crystal, system, method, remark, result
gaseous Ru(allyl)I, name: (allyl)iodoruthenium, G0W0@ωB97X-D3(BJ)//ωB97X-D3(BJ), not checked against measurements, "binding energy of occupied level 7 (counted from the highest, with levels of like energy grouped) 9.5 eV; binding energy of occupied level 8 (counted from the highest, with levels of like energy grouped) 9.7 eV; binding energy of occupied level 9 (counted from the highest, with levels of like energy grouped) 10.1 eV; binding energy of occupied level 10 (counted from the highest, with levels of like energy grouped) 10.3 eV; binding energy of occupied level 11 (counted from the highest, with levels of like energy grouped) 10.4 eV; binding energy of occupied level 12 (counted from the highest, with levels of like energy grouped) 10.6 eV"
gaseous Si(vinyl)3, name: trivinylsilicon, G0W0@ωB97X-D3(BJ)//ωB97X-D3(BJ), not checked against measurements, "binding energy of occupied level 7 (counted from the highest, with levels of like energy grouped) 13.4 eV; binding energy of occupied level 8 (counted from the highest, with levels of like energy grouped) 14.1 eV; binding energy of occupied level 9 (counted from the highest, with levels of like energy grouped) 14.8 eV; binding energy of occupied level 10 (counted from the highest, with levels of like energy grouped) 15.8 eV; binding energy of occupied level 11 (counted from the highest, with levels of like energy grouped) 16.5 eV; binding energy of occupied level 12 (counted from the highest, with levels of like energy grouped) 19.0 eV"
gaseous Si(O)MeCl, name: chloro(methyl)oxosilicon, G0W0@ωB97X-D3(BJ)//ωB97X-D3(BJ), -, "binding energy of occupied level 7 (counted from the highest, with levels of like energy grouped) 15.7 eV; binding energy of occupied level 8 (counted from the highest, with levels of like energy grouped) 16.9 eV"
gaseous CF3Br, name: bromotrifluoromethane, G0W0@ωB97X-D3(BJ)//ωB97X-D3(BJ), not checked against measurements, "binding energy of occupied level 7 (counted from the highest, with levels of like energy grouped) 21.1 eV; binding energy of occupied level 8 (counted from the highest, with levels of like energy grouped) 23.8 eV; binding energy of occupied level 9 (counted from the highest, with levels of like energy grouped) 26.8 eV; binding energy of occupied level 10 (counted from the highest, with levels of like energy grouped) 39.1 eV"